{"compound": "Ga-Zn-O in the amorphous phase (Ga:Zn at. ratio 5:1)", "system": "Ga atom (bonded to 4 O at 1.84 to 1.96 Å), sample 4, generated by quenching, no defect introduced", "method": "r2SCAN", "remark": "such values missed their lab check; a learned potential made the glass", "quadrupole coupling C_Q of ⁷¹Ga [MHz]": 30.9, "field-gradient asymmetry η": 0.54}
{"compound": "a-In–Ga–Zn–O with cation ratio In:Ga:Zn = 1:4:1", "system": "Ga atom (with a share of the trapped electrons; neighbours O at 1.85, 1.91 and 2.02 Å; nearest metal In at 2.67 Å; 1.52 Å from the defect) at an O vacancy (charge 0; the missing O was bonded to 1 In, 1 Ga and 1 Zn; nearest metals Ga at 1.5 Å, In at 1.6 Å, Zn at 2.2 Å, Ga at 3.3 Å and Ga at 3.6 Å)", "method": "HSE06 on r2SCAN geometries", "remark": "such values missed their lab check; a learned potential made the glass", "quadrupole coupling C_Q of ⁷¹Ga [MHz]": 28.8, "field-gradient asymmetry η": 0.77}
{"compound": "amorphous In-Ga oxide (In:Ga = 1:5)", "system": "Ga atom (bonded to 5 O at 1.85 to 2.07 Å), defect-free, quenched sample 8", "method": "HSE06 on r2SCAN geometries", "remark": "such values missed their lab check; a learned potential made the glass", "quadrupole coupling C_Q of ⁷¹Ga [MHz]": -14.9}
{"compound": "Ga-Zn-O in the amorphous phase (Ga:Zn at. ratio 2:1)", "system": "Ga atom (bonded to 4 O; 2.94 Å from the defect) at interstitial H (charge -1; as a hydroxyl; nearest metals Zn at 2.3 Å, Ga at 2.4 Å, Zn at 2.9 Å, Ga at 2.9 Å and Ga at 3.1 Å)", "method": "r2SCAN", "remark": "such values missed their lab check; a learned potential made the glass; metals trap two of the electrons; includes a lasting rearrangement of the glass", "quadrupole coupling C_Q of ⁷¹Ga [MHz]": 13.8, "field-gradient asymmetry η": 0.75}
{"compound": "In-Ga-O in the amorphous phase (In:Ga at. ratio 1:2)", "system": "Ga atom (neighbours O at 1.78, 1.90 and 1.97 Å; H at 1.54 Å; nearest metal Ga at 2.94 Å; 1.54 Å from the defect) at an O vacancy with one H 4.3 Å away (charge +1; as H on metal; the missing O was bonded to 1 In and 2 Ga; the metals nearest to the vacant site are Ga at 1.9 Å, In at 2.0 Å, Ga at 2.3 Å, In at 2.9 Å and Ga at 3.5 Å)", "method": "LAK on r2SCAN geometries", "remark": "such values missed their lab check; a learned potential made the glass", "quadrupole coupling C_Q of ⁷¹Ga [MHz]": -31.3, "field-gradient asymmetry η": 0.76}
{"compound": "a-In–Ga–Zn–O with cation ratio In:Ga:Zn = 2:3:1", "system": "Ga atom (bonded to 5 O at 1.84 to 2.22 Å), sample 7, generated by quenching, no defect introduced", "method": "HSE06 on r2SCAN geometries", "remark": "such values missed their lab check; a learned potential made the glass", "quadrupole coupling C_Q of ⁷¹Ga [MHz]": 30.0}
{"compound": "Ga-Zn-O in the amorphous phase (Ga:Zn at. ratio 1:1)", "system": "Ga atom (bonded to 4 O; 3.97 Å from the defect) at interstitial H (charge +1; as a hydroxyl; nearest metals Ga at 2.4 Å, Zn at 2.7 Å, Ga at 2.8 Å, Zn at 2.8 Å and Ga at 3.4 Å)", "method": "HSE06 on r2SCAN geometries", "remark": "such values missed their lab check; a learned potential made the glass", "quadrupole coupling C_Q of ⁷¹Ga [MHz]": -9.3}
{"compound": "amorphous Ga2O3", "system": "Ga atom (bonded to 4 O; 2.31 Å from the defect) at an O vacancy with one H 2.1 Å away (charge -1; as H on metal; the missing O was bonded to 3 Ga; the metals nearest to the vacant site are Ga at 1.4 Å, Ga at 1.6 Å, Ga at 2.2 Å, Ga at 3.2 Å and Ga at 3.6 Å)", "method": "r2SCAN", "remark": "such values missed their lab check; a learned potential made the glass; metals trap two of the electrons", "quadrupole coupling C_Q of ⁷¹Ga [MHz]": -17.4, "field-gradient asymmetry η": 0.74}
{"compound": "a-In–Ga–Zn–O with cation ratio In:Ga:Zn = 3:2:1", "system": "Ga atom (bonded to 4 O at 1.84 to 1.87 Å), sample 8, generated by quenching, no defect introduced", "method": "HSE06 on r2SCAN geometries", "remark": "such values missed their lab check; a learned potential made the glass", "quadrupole coupling C_Q of ⁷¹Ga [MHz]": 9.2}